Cu-decorated Σ5 (310)[001] symmetric tilt GB in face-centred cubic Ir, replacing Ir, 1.07 solute atoms per nm² / PBEsol + Landauer transport (remark: the same calculation in r2SCAN missed its lab check on pure metals' clean boundaries; may not be converged) / solute-induced increase in specific grain boundary resistance -0.007 fΩ m² / resistance–area product (RA) 0.777 fΩ m² / mean reflection coefficient for electrons 61.5 % / G/A (Landauer) 0.7916 ×10¹⁵ S/m²
Ru substituting for Cu at the (211) twin boundary in θ-CuAl2, 2.71 solute atoms per nm² / r2SCAN + Landauer transport (remark: this method missed its lab check on pure metals' clean boundaries; may include another fault beside the boundary; may not be converged) / solute-induced increase in specific grain boundary resistance 0.199 fΩ m² / resistance–area product (RA) 1.11 fΩ m² / mean reflection coefficient for electrons 51.4 % / G/A (Landauer) 0.4622 ×10¹⁵ S/m²
Ni at the Σ11 (113)[1-10] symmetric tilt grain boundary in bcc Mo, substituting for Mo, 3.04 solute atoms per nm² / PBEsol + Landauer transport (remark: the same calculation in r2SCAN missed its lab check on pure metals' clean boundaries; may not be converged) / solute-induced increase in specific grain boundary resistance 0.164 fΩ m² / resistance–area product (RA) 0.981 fΩ m² / mean reflection coefficient for electrons 55.3 % / G/A (Landauer) 0.5631 ×10¹⁵ S/m²
C-doped Σ5 (310)[001] symmetric tilt grain boundary in bcc W, interstitial solute, areal density 3.15 nm⁻² / PBEsol + Landauer transport (remark: the same calculation in r2SCAN missed its lab check on pure metals' clean boundaries; the solute changed the boundary's structure; may not be converged) / solute-induced increase in specific grain boundary resistance 0.42 fΩ m² / resistance–area product (RA) 1.45 fΩ m² / mean reflection coefficient for electrons 58.0 % / G/A (Landauer) 0.3998 ×10¹⁵ S/m²
substitutional Ru on Si sites at the (113) twin boundary in C54 TiSi2, 1.4 solute atoms nm⁻², cell setting with a shortest and c longest / r2SCAN + Landauer transport (remark: this method missed its lab check on pure metals' clean boundaries; the solute changed the boundary's structure; may not be converged) / solute-induced increase in specific grain boundary resistance 0.24 fΩ m² / resistance–area product (RA) 1.92 fΩ m² / mean reflection coefficient for electrons 53.5 % / G/A (Landauer) 0.2793 ×10¹⁵ S/m²
Mo at the Σ27 (115)[1-10] symmetric tilt grain boundary in fcc Cu, substituting for Cu, 3.01 solute atoms per nm² / r2SCAN + Landauer transport (remark: this method missed its lab check on pure metals' clean boundaries; may depend on the cell's size; may not be converged) / solute-induced increase in specific grain boundary resistance 0.396 fΩ m² / resistance–area product (RA) 0.517 fΩ m² / mean reflection coefficient for electrons 36.9 % / G/A (Landauer) 0.7129 ×10¹⁵ S/m²
Ti on the Ni site at the (111) twin boundary in MnP-type NiSi, boundary loaded with 0.88 solute atoms per nm² / PBEsol + Landauer transport (remark: the same calculation in r2SCAN missed its lab check on pure metals' clean boundaries; may not be converged) / solute-induced increase in specific grain boundary resistance 0.19 fΩ m² / resistance–area product (RA) 1.66 fΩ m² / mean reflection coefficient for electrons 50.7 % / G/A (Landauer) 0.3062 ×10¹⁵ S/m²